DFT results

CsTbS2 [R-3m], at 600 K; r2SCAN+rVV10; lattice thermal conductivity within one 100 nm grain (a) 1.7 W/(m K); lattice thermal conductivity within one 100 nm grain (b) 1.7 W/(m K); lattice thermal conductivity within one 100 nm grain (c) 0.98 W/(m K)